Simulation summary

Si-I, indium at a substitutional site (In_Si), charge state -1 by DFT-r2SCAN -> distance from In to Si (the 4 nearest Si) 2.51 Å, stretching force constant between In and Si (the 4 nearest Si) 7.4 eV/Å²
orthorhombic Hf0.5Zr0.5O2 film between (001)-oriented tungsten electrodes, with 6.0 extra oxygen atoms per square nanometer, Zr atom (bonded to 7 O at 2.08 to 2.25 Å and 1 H at 2.38 Å; bonded to the added H; 2.7 Å into the orthorhombic Hf0.5Zr0.5O2 from the electrode's outer plane that the polarization points towards) at interstitial H (0.4 Å outside the electrode's outer plane that the polarization points towards) in a stack by LAK ΔSCF on r2SCAN geometries (remark: atoms' shifts narrowly missed their lab check; one small model of the interface; the stack has a lower, rebuilt form; a final state screened by an electron from the metal, up to 1 eV under the poorly screened one; the oxide's binding energies are probably too high) -> difference of the Zr 3d binding energy from that of gaseous ZrF4 (the solid's counted from the Fermi level, and the gas's from the vacuum level) -9.19 eV
vitreous HfO2, reaction Hf-O + HF → Hf-F + H-O of one molecule with one Hf-O bond, mean value for 3 representative bonds by r2SCAN on r2SCAN+rVV10 geometries (remark: the same calculation in r2SCAN+rVV10 missed its lab check on reaction energies; a learned potential made the glass; the search is unsure in glasses with a metal; many such bonds gave no path; at some sites the attacked bond doesn't fully break) -> reaction energy (from the free gas and the empty glass, negative if favourable) -0.02 eV
hcp Ru (10-11)[1-210] symmetrical tilt grain boundary containing P, substituted for Ru, areal solute concentration 1.52 atoms/nm² by PBEsol + Landauer transport (remark: the same calculation in r2SCAN missed its lab check on pure metals' clean boundaries; may not be converged) -> specific resistance added to the clean boundary's 0.178 fΩ m², specific resistance 0.462 fΩ m², mean electron reflection probability 42.8 %, Landauer conductance per area 0.9257 ×10¹⁵ S/m²
elementary step cyclo[CCH2CH2CHCHCH2CH2CH]* → cyclo[CCH2CH2CCHCH2CH2CH]* + H* on the Ir(211) surface by rev-vdW-DF2 -> C-H distance in the transition state (breaking bond) 1.55 Å, magnitude of the transition state's imaginary frequency (rigid slab) 809 cm-1, net Bader charge on the adsorbate in the transition state -0.29 e, zero-point correction to the forward barrier -0.13 eV
polar orthorhombic (Pca21) HfO2 with Al on 12.5% of the cation sites and Ta on 12.5% of the cation sites, σ = 0, Hf24Al4Ta4O64 SQS (one configuration), homogeneous P reversal through Pbcm, O anions traversing the metal planes by r2SCAN+rVV10 (remark: not checked against measurements) -> switching barrier 161.0 meV per formula unit, energy of the reversed state relative to the start, with the dopants left in place 2.3 meV per formula unit, spontaneous polarization (half the charge switched along c) 83.1 μC/cm²
gaseous MoO2I2, 10 Pa in 100 Pa N2 by unimolecular rate theory on PBE0-D3(BJ) (remark: the same calculation in ωB97M-V missed its lab check on main-group rates) -> log10 of an upper bound on the total one-step unimolecular decomposition rate in s⁻¹ (100 °C) -23.3, log10 of an upper bound on the total one-step unimolecular decomposition rate in s⁻¹ (200 °C) -15.4, log10 of an upper bound on the total one-step unimolecular decomposition rate in s⁻¹ (300 °C) -10.5, log10 of an upper bound on the total one-step unimolecular decomposition rate in s⁻¹ (400 °C) -7.0, temperature at which an upper bound on the total one-step unimolecular decomposition rate reaches 0.01 s⁻¹ 645 °C
the gas-phase dissociative electron attachment e⁻ + MoMeCl → MoCl⁻ + CH3 by B2GP-PLYP-D3(BJ)//ωB97X-D3(BJ) (remark: not checked against measurements; a ground state's spin is unsure) -> thermochemical threshold energy at 0 K 1.25 eV
amorphous gallium-zinc oxide (5:1 Ga:Zn), Zn atom (bonded to 4 O; 3.69 Å from the defect) at interstitial H (charge -1; as H on metal; nearest metals Ga at 1.6 Å, Ga at 2.5 Å, Ga at 2.8 Å, Ga at 3.0 Å and Ga at 3.3 Å) by DFT-r2SCAN (remark: such values missed their lab check; a learned potential made the glass; usually not the lowest form at this charge) -> quadrupole coupling C_Q of ⁶⁷Zn 26.9 MHz, field-gradient asymmetry η 0.58
amorphous SiO2 with 2.1 OSiMe3 and 2.1 OH per nm², recoil ejection of CH3 from the surface, T = 0 K, supercell area 1.45 nm², one trajectory following a 4.962 eV outward normal recoil of the whole CH3 species, with its C atom 0.92 Å deeper than the topmost atom and 1 C–Si bond to the surface by r2SCAN molecular dynamics (remark: a learned potential made the glass) -> rise of the CH3 (at 6.7 fs) 0.510 Å, rise of the CH3 (at 14.48 fs) 1.01 Å, rise of the CH3 (at 25.83 fs) 1.55 Å, rise of the CH3 (at 40.74 fs) 2.02 Å, rise of the CH3 (at 63.24 fs) 2.51 Å
non-crystalline In–Ga–Zn oxide with [In]:[Ga]:[Zn] = 4:1:1, In atom (neighbours O at 2.14, 2.14, 2.16, 2.22 and 2.25 Å; nearest metal In at 3.16 Å; 7.15 Å from the defect) at an O vacancy holding one H (charge 0; as H on metal; the missing O was bonded to 3 In and 1 Zn; nearest metals Zn at 1.6 Å, In at 2.1 Å, In at 2.2 Å, In at 3.6 Å and In at 3.6 Å) by HSE06 on r2SCAN geometries (remark: not checked against measurements; a learned potential made the glass; this method's Ga and In couplings were 30 to 70% too small in two measured radicals; the isotropic part lacks core polarization; this form is never the stable one in HSE06) -> isotropic ¹¹⁵In hyperfine coupling 37.8 MHz, principal ¹¹⁵In hyperfine value (smallest in size) 36.2 MHz, principal ¹¹⁵In hyperfine value (middle in size) 36.6 MHz, principal ¹¹⁵In hyperfine value (largest in size) 40.7 MHz
adsorbed CCHCHCHC on Si–Ti-terminated C54-TiSi2(131) (lattice constants ordered a < b < c) by r2SCAN+rVV10//rev-vdW-DF2 (remark: the same calculation in rev-vdW-DF2 missed its lab check) -> formation energy (against CH4(g) and H2(g)) 5.65 eV
gaseous OCH3, name: methoxy radical by B2GP-PLYP-D3(BJ)//ωB97X-D3(BJ) (remark: not checked against measurements) -> vertical ionization energy 10.83 eV, adiabatic ionization energy (the cation is rearranged) 7.17 eV, vertical electron affinity 1.32 eV, anion vertical detachment energy 1.65 eV
InP(100)-(2×2), ending in P dimers with one H each, band of the P-H stretch of PH bonded to two In and P (4 modes per cell), lateral cell size 1.4 nm² by DFT-PBEsol (remark: not checked against measurements) -> infrared intensity (per cell, field normal to the surface) 8.8 km/mol
the intrinsic stacking fault on (111) in a random fcc Cu0.917Zn0.083 alloy, without segregation by RPBE on r2SCAN geometries (remark: the same calculation in r2SCAN missed its lab check) -> fault energy 24.8 mJ/m²
cleavage of the Si–N bond of the silicon nitride cluster model Si(OH)3-NHSiH3 by NH3 in aqueous solution, plus 3 explicit H2O, etchant conc. 1 M, proceeding associatively on a path other than the lowest found by LC-ωPBE-D3(BJ)/SMD//B3LYP-D4 (remark: this method missed its lab check; ωB97M-V's Si-N barriers are far below those from measured etch rates) -> Gibbs energy barrier at 25 °C (largest rise from the reactants or any minimum reached first) 85.7 kJ/mol